Simulation summary

Task: estimate the transition-state theory on optB88-vdW//r2SCAN+rVV10 result for tricarbonyl(trimethylenemethane)ruthenium adsorbed on a full inhibitor layer of acetylacetone (enol) (bound by Hacac + OH* → C5H7O2* + H2O; 3.3 per nm²) on amorphous HfO₂ with 6.7 OH/nm² (1.19 nm² cell) (remark: not checked against measurements; one patch of a glass that a learned potential made; with estimated vibrations).
Answer: 150 °C rate constant for desorption as the intact molecule, as log10(k/s⁻¹) 10.3, 250 °C rate constant for desorption as the intact molecule, as log10(k/s⁻¹) 11.7 and 350 °C rate constant for desorption as the intact molecule, as log10(k/s⁻¹) 12.6

Q: What does rev-vdW-DF2 give for C₂H₅ on the (111) surface of platinum?
A: The sum of net atomic Bader charges over the adsorbate is 0.06 e, the adsorption-induced work function change at a coverage of one adsorbate per 1.29 nm² is -0.41 eV and the upper end of the adsorbate's harmonic vibrational spectrum is 3003 1/cm.

Task: estimate the DD-RSH-CAM result for an interstitial Ti atom in monoclinic As₂Se₃.
Answer: closest titanium–selenium distance, charge state +3 2.48 Å, closest titanium–selenium distance, charge state +2 2.67 Å, closest titanium–selenium distance, charge state 0 2.39 Å, closest titanium–selenium distance, charge state -1 2.46 Å and closest titanium–selenium distance, charge state -2 2.42 Å

Task: estimate the ωB97M-V/C-PCM//B3LYP-D4 result for hydrolysis of Si(OSiH₃)F₂–OSiH₃ (a cluster mimicking SiO₂) at the Si–O bond promoted by NH₃(aq) (3 further explicit waters, etchant at 1 mol/L, associative path) (remark: this method missed its lab check; the change with temperature is unreliable).
Answer: log10 of the per-bond transition state theory rate in s⁻¹ at 80 °C in 1 M etchant 3.6

Task: estimate the r2SCAN+rVV10 result for the reaction O-H* + Hf(NMe2)4 → O-Hf(NMe2)3* + HNMe2 (Hf(NMe2)4 = tetrakis(dimethylamido)hafnium) at a full inhibitor layer of bis(dimethylamino)dimethylsilane (bound by SiMe2(NMe2)2 + H* → SiC4H12N* + C2H7N; 1.4 per nm²), less one molecule per cell, on native copper oxide modeled as Cu₂O(100) with 5.6 bridging OH nm⁻² (1.43 nm² cell) (remark: not checked against measurements; the separated products may be too high).
Answer: reaction energy to the fully separated products, referenced to the separated reactants -1.86 eV

Task: estimate the DD-PBE0 on HSE06 geometries result for a vacant In site adjacent to Al at the Zn position in InGaZnO₄ (space group P2/m, No. 10) (Ga and Zn ordered in rows, charge -1, spin 1/2, on the In site with 6 O at a mean 2.19 Å, about Cs symmetry, nucleus: Al with 4 O at 1.75 to 1.84 Å, part of the defect, 5.74 Å from the atom with the most spin) (remark: the isotropic part lacks core polarization).
Answer: ²⁷Al isotropic hyperfine coupling constant -0.01 MHz and ²⁷Al dipolar hyperfine coupling b (A∥ = a_iso + 2b) 0.10 MHz

Task: estimate the harmonic transition-state theory on RPBE//rev-vdW-DF2 result for the reaction Ni(CO)3* → Ni(CO)2* + CO* on Si-terminated NiSi2(111) (remark: the saddle has no imaginary mode on a rigid slab).
Answer: log10 of the forward rate constant in s⁻¹ at 200 °C 9.9, log10 of the forward rate constant in s⁻¹ at 300 °C 10.3, log10 of the forward rate constant in s⁻¹ at 400 °C 10.6 and base-10 logarithm of the per-site reverse rate constant in s⁻¹ at 300 °C and unit coverages 12.1

Q: What does PBE0-D3(BJ)//ωB97X-D3(BJ) give for electron-impact ion-pair formation from gas-phase MnOCl giving MnCl⁺ and O⁻ (remark: not checked against measurements)?
A: The thermodynamic threshold (T = 0 K) is 10.44 eV.

Task: estimate the PBE0-D3(BJ)//ωB97X-D3(BJ) result for gaseous Ni(EtCp)2 (name: bis(ethylcyclopentadienyl)nickel) (remark: the singlet is spin-contaminated, so the true gap is probably about twice this).
Answer: relative electronic energy of the singlet (triplet = 0) 0.40 eV

Task: estimate the B2GP-PLYP-D3(BJ)//ωB97X-D3(BJ) result for the gas-phase dissociation Ru(EtCp)2 → Ru(EtCp) + EtCp (remark: not checked against measurements).
Answer: bond strength (BDE, 0 K) 6.32 eV

Q: What does DFT-r2SCAN give for an In atom (neighbours O at 2.06, 2.07, 2.17, 2.27, 2.36 and 2.46 Å; nearest metal Zn at 3.17 Å; 3.31 Å from the defect) at interstitial H (charge 0; as H on metal; nearest metals Zn at 1.7 Å, Zn at 2.1 Å, Zn at 2.8 Å, Zn at 3.0 Å and Zn at 3.1 Å) in a-In-Zn-O (cation ratio In:Zn = 1:3) (remark: a learned potential made the glass; the structure isn't a minimum in HSE06; this form is never the stable one in HSE06)?
A: The atomic s spin population ρs in the PAW sphere is -0.001 electrons, the np↑ − np↓ within the atomic PAW sphere is -0.001 electrons and the nd↑ − nd↓ in the atom's PAW sphere is 0.000 electrons.

Task: estimate the r2SCAN+rVV10//rev-vdW-DF2 result for C adatom overlayer on N/Ti-terminated TiN(100) (1.07 nm² cell) (remark: not checked against measurements; the surface itself rearranges).
Answer: adlayer formation energy per adsorbate at 5.6/nm², with gaseous CH₄ and H₂ as reference states 3.47 eV, adlayer formation energy per adsorbate at 9.3/nm², with gaseous CH₄ and H₂ as reference states 3.63 eV and adlayer formation energy per adsorbate at 11.2/nm², with gaseous CH₄ and H₂ as reference states 3.72 eV

Task: estimate the RPBE on PBEsol geometries result for W-site Ru impurity at the edge dislocation (b = 1/2⟨111⟩) in W (space group Im3̄m, No. 229) (Burgers vector 1/2⟨111⟩, line along ⟨112⟩, glide plane (110), one defect per 7.7 Å of line) (remark: the same calculation in r2SCAN missed its lab check).
Answer: defect–dislocation interaction energy, with attraction counted as positive 1.21 eV

Q: What does r2SCAN ΔSCF on r2SCAN+rVV10 geometries give for a C atom (bonded to 3 H and C) of intact adsorbed Pt(MeCp)Me3 on clean Ir(111) surface (coverage 0.98 per nm²) (remark: its lab check passed, but had no case like this)?
A: The C 1s BE (vs. EF, one-point calibration to experiment) is 284.67 eV.

Task: estimate the r2SCAN+rVV10 result for the polar Pca2₁ phase of Hf₀.₅Zr₀.₅O₂ with 12.5 cat.% In and 12.5 cat.% Ta (stress-free, one quasi-random Hf12Zr12In4Ta4O64 cell, uniform polarization reversal with oxygen crossing the cation planes, through Pbcm).
Answer: average anion displacement relative to the cations 0.697 Å and path-averaged effective charge of an anion -2.03 e

Task: estimate the CCSD(T)//ωB97X-D3(BJ) result for the gas-phase dissociative electron attachment e⁻ + SnCl(OH)3 → SnCl(OH)2⁻ + OH (remark: not checked against measurements).
Answer: thermodynamic threshold (T = 0 K) 0.32 eV

Q: What does LC-ωPBE-D3(BJ)/SMD//B3LYP-D4 give for the aqueous cleavage of the B-O bond of B(OH)2-OSi(OH)3 (a cluster model of borosilicate glass) by water (3 further explicit waters, in pure water, associative path) (remark: this method missed its lab check)?
A: The Gibbs free energy change from the separated reactants to the product complex at 25 °C is 15.2 kJ mol⁻¹.

Q: What does PBE0-D3(BJ)//ωB97X-D3(BJ) give for gaseous WH6 (name: tungsten hexahydride) (remark: not checked against measurements)?
A: The vertical ionization energy is 10.75 eV, the IE_ad (rearranged cation structure) is 8.62 eV, the electron affinity at the fixed neutral geometry is 0.91 eV, the AEA is 1.42 eV and the vertical detachment energy of the anion is 2.55 eV.

Q: What does ωB97M-V//PBE0-D3(BJ) give for the gas-phase reaction Ru(iPr-amd)2 → Ru(iPr-amd) + iPr-amd (iPr-amd: N,N'-diisopropylacetamidinato) (remark: not checked against measurements; a ground state's spin is unsure)?
A: The enthalpy of bond dissociation at 298 K is 426.0 kJ mol⁻¹, the reaction free energy at 298 K and 1 bar is 353 kJ mol⁻¹, the reaction free energy at 500 K and 1 bar is 303 kJ mol⁻¹ and the reaction free energy at 700 K and 1 bar is 254 kJ mol⁻¹.

Q: What does LAK ΔSCF on r2SCAN geometries give for an In atom (neighbours O at 2.06, 2.09, 2.12 and 2.30 Å; H at 1.85 Å; nearest metal Ga at 3.11 Å; 1.85 Å from the defect) at an O vacancy holding two H (charge 0; as two H on metals; the missing O was bonded to 4 In; nearest metals In at 1.9 Å, In at 2.4 Å, In at 2.6 Å, In at 3.5 Å and In at 3.6 Å) in amorphous indium gallium zinc oxide with an atomic ratio of In:Ga:Zn = 2:1:1 (remark: not checked against measurements; a learned potential made the glass; includes a lasting rearrangement of the glass)?
A: The In 3d binding energy relative to the average for indium in the defect-free film is 0.11 eV.

Q: What does ωB97X-D3(BJ) give for the gas-phase reaction MoO2Br2 + cyclo[CH2SiH2CH2SiH2] → MoO2(CH2SiH2CH2SiH2Br)Br (second reactant: a molecular model of a carbosilane ring of two Si; surface modeled: a low-k organosilicate) (remark: the new group bends back onto the metal, which a surface may not allow)?
A: The molybdenum–bromine distance across the broken bond in the product is 3.45 Å, the Mayer bond order of the broken Mo-Br bond in the product is 0.12, the distance between the newly bonded Mo and C atoms in the product is 2.08 Å, the Mo-C Mayer BO (bond formed, product) is 1.02, the distance between the newly bonded Si and Br atoms in the product is 2.24 Å and the Si-Br Mayer BO (bond formed, product) is 1.06.

Task: estimate the r2SCAN+rVV10 on r2SCAN geometries result for an extra Ba atom in hydrogenated amorphous silicon nitride (SiN:H) with 20% H (mean over cells' lowest sites) (remark: not checked against measurements; the glass is a bond-switching model; the guest binds to a flaw of the glass in some cells).
Answer: transition level (0/2+) above Ev 1.75 eV

Task: estimate the RPBE//rev-vdW-DF2 result for RuH2(PF3) adsorbed on Ru/Si-terminated CsCl-type RuSi(110) (remark: the same calculation in rev-vdW-DF2 missed its lab check).
Answer: formation energy referenced to solid Ru and gas-phase HF, PH₃ and H₂ -1.44 eV

Task: estimate the scalar-relativistic r2SCAN result for the Mg + Ar system (two neutral atoms in free space) (lowest electronic state found, classical scattering by the repulsive part of the potential, Ar striking Mg at rest, by laboratory energy) (remark: not checked against measurements).
Answer: nuclear stopping cross section per target atom at a projectile energy of 264 eV 388 eV Å², nuclear stopping cross section per target atom at a projectile energy of 793 eV 584 eV Å², nuclear stopping cross section per target atom at a projectile energy of 2644 eV 878 eV Å² and nuclear stopping cross section per target atom at a projectile energy of 7931 eV 1070 eV Å²

Task: estimate the r2SCAN with semicore states result for an O atom (bonded to 2 Ga and 1 Zn at 1.85 to 2.04 Å) in a-Ga-Zn-O (cation ratio Ga:Zn = 5:1) (defect-free, quenched sample 2) (remark: such values missed their lab check; a learned potential made the glass; the sign means little, as η is near 1).
Answer: C_Q(¹⁷O) 4.20 MHz

Task: estimate the DFT-HSE06 result for Sn on In's site next to a vacancy of In in bixbyite In2O3 (space group Ia-3) (charge -1, spin 1/2, on the In site with 6 O at a mean 2.18 Å and the In site with 6 O at a mean 2.19 Å, about C1 symmetry, nucleus: Sn with 6 O at 1.99 to 2.15 Å, part of the defect, 5.36 Å from the atom with the most spin) (remark: this charge is never the stable one).
Answer: atomic spin population (Voronoi partitioning) 0.000 electrons

Q: What does ωB97M-V/SMD//B3LYP-D4 give for the aqueous cleavage of the Si-Si bond of Si(SiH3)2(OH)-SiH3 (a cluster model of silicon) by F⁻ (no further explicit waters, etchant at 1 mol/L, associative path) (remark: this method missed its lab check; with so few waters the separated reactants lie too high, so the etchant seems too reactive)?
A: The Gibbs free energy of the reactant complex relative to the separated reactants at 25 °C is -36.8 kJ mol⁻¹, the activation free energy from the separated reactants to the first transition state (Si–F bond formation) at 25 °C is -16.3 kJ mol⁻¹, the relative free energy ΔG of the adduct IM1 at 25 °C (separated reactants taken as zero) is -46.5 kJ mol⁻¹, the ΔG_TS2 (Si-Si breaking, T = 25 °C, relative to the free reactants) is -18.7 kJ mol⁻¹, the Gibbs free energy change at 25 °C from the separated reactants to the second intermediate, with the bond broken and a new group bonded to the central atom is -29.1 kJ mol⁻¹ and the Gibbs free energy of TS3 (H transfer) relative to the separated reactants at 25 °C is -26.3 kJ mol⁻¹.

Task: estimate the ωB97M-V/C-PCM//B3LYP-D4 result for HF attack on a SiH₂(OH)-GeH₃ cluster representing SiGe with Si–Ge bond rupture in aqueous medium (3 further explicit waters, etchant at 1 mol/L, associative path) (remark: this method missed its lab check).
Answer: Gibbs free energy of the reactant complex relative to the separated reactants at 25 °C 23.2 kJ mol⁻¹, relative free energy ΔG of the adduct IM1 at 25 °C (separated reactants taken as zero) 63.6 kJ mol⁻¹, Gibbs free energy of TS2 (Si–Ge bond cleavage) relative to the separated reactants at 25 °C 69.6 kJ mol⁻¹, Gibbs free energy change at 25 °C from the separated reactants to the second intermediate, with the bond broken and a new group bonded to the central atom 60.6 kJ mol⁻¹ and Gibbs free energy change from the separated reactants to the product complex at 25 °C -87.3 kJ mol⁻¹

Task: estimate the RPBE//rev-vdW-DF2 result for the reaction HMe-amd* → Me-amd* + H* on Al/Ir-terminated IrAl(110) (HMe-amd: N,N'-dimethylacetamidine, Me-amd: N,N'-dimethylacetamidinate).
Answer: Ea from the adsorbed reactant 0.19 eV and transition-state energy relative to the gas-phase reactant 0.11 eV

Task: estimate the DFT-r2SCAN result for an O vacancy with added 2 H near the interface of amorphous SiO₂ on amorphous InGaZnO₄ (model 2) (1.3 Å into the amorphous InGaZnO4 from interface 2) (remark: one site in one model; one charge is only metastable; the glass itself may hold the carrier; the same calculation in HSE06 missed its lab check).
Answer: thermodynamic transition level ε(+2/0) relative to the valence band maximum of amorphous InGaZnO₄ 2.42 eV

Task: estimate the scalar-relativistic PBE0 result for the Cr + Fe system (two neutral atoms in free space) (lowest electronic state found, relative to the separate atoms) (remark: not checked against measurements).
Answer: interaction energy at a separation of 0.2 Å 11435.9 eV, interaction energy at a separation of 0.25 Å 6940.9 eV, interaction energy at a separation of 0.3 Å 4440.8 eV, interaction energy at a separation of 0.35 Å 2996.2 eV, interaction energy at a separation of 0.4 Å 2117.7 eV and interaction energy at a separation of 0.45 Å 1534.8 eV

Q: What does B3LYP-D4/C-PCM with no outer waters give for [Fe(CN)₄(H₂O)₂]2- (solvent: water) (octahedral, singlet, ligand bound by 4 C; ligand, in any protonation state: cyanide) (remark: a species may have a lower form)?
A: The largest harmonic vibrational wave number ν̃ is 3833 1/cm.